Simulation summary

When scandium copper silicide (Sc2CuSi2) (P4/mbm, tetragonal) is calculated with r2SCAN, the energy of formation is -0.69 eV/atom. Experiment gives BeO (P63mc) a shear modulus of 161.8 GPa (polycrystal, 298 K). Experiment gives BeO (wurtzite, P63mc) a Young's modulus of 310 GPa (ceramic, 298 K). When BeO (P42/mnm) is calculated with r2SCAN, the shear modulus is 139.9 GPa and the Young's modulus is 344 GPa. When sodium zinc hydride (NaZnH3) (C2/c, monoclinic) is calculated with HSE06, the theoretical band gap is 4.38 eV. When CsTiCl3 (C2/m) is calculated with r²SCAN+U, the density is 3.26 g/cm³. We ran r²SCAN+U on cobalt manganese fluoride (CoMn2F6) (C2/c, monoclinic) and found that its density is 4.50 g/cm³ and its energy above competing phases is 30 meV/atom. When Cs2PdI5 (P4/mmm) is calculated with r2SCAN, the volume is 46.7 Å³/atom. We ran r²SCAN+rVV10 fit to orders, Monte Carlo on lithium manganese phosphide (LiMnP) (Fddd, orthorhombic) (transition: Néel) and found that its Néel temperature by the fit to orders is 643 K. We ran r²SCAN+rVV10 on PtCs2Kr (Fm-3m, cubic) and found that its bulk modulus is 18 GPa. We ran G0W0@r²SCAN (with r²SCAN's spin-orbit coupling added) on Tl6SCl4 (P4/mnc, tetragonal) and found that its theoretical least direct gap by G0W0 with spin-orbit coupling is 2.54 eV and its theoretical excess of the least direct gap over the band gap by G0W0 with spin-orbit coupling is 0.00 eV. When PtAsP (P2_13, cubic) is calculated with r2SCAN, the energy of formation is -0.68 eV/atom. We ran r²SCAN+U on vanadium rhenium chloride (VReCl6) (P-31m, trigonal) and found that its density is 3.56 g/cm³ and its energy above competing phases is 22 meV/atom. When barium lutetium copper oxide (Ba2LuCuO4) (P4/mmm, tetragonal) is calculated with r2SCAN, the theoretical least direct gap is 2.29 eV. We ran r2SCAN on the Mn-Fe-Ru compound Mn4FeRu (Cmmm, orthorhombic) and found that its density is 7.76 g/cm³, its energy above competing phases is 58 meV/atom, its cohesive energy is 4.02 eV/atom and its states at Fermi level is 0.49 per eV per atom. When manganese iron fluoride (MnFeF5) (P4/n, tetragonal) is calculated with r²SCAN+U, the density is 3.59 g/cm³. We ran r²SCAN+rVV10 on pyrite-type PtP2 (Pa-3, cubic) and found that its net moment is 0.00 μB/atom. We ran r²SCAN+U on Ag2HgTiF6 (P-31m) and found that its volume is 14.2 Å³/atom.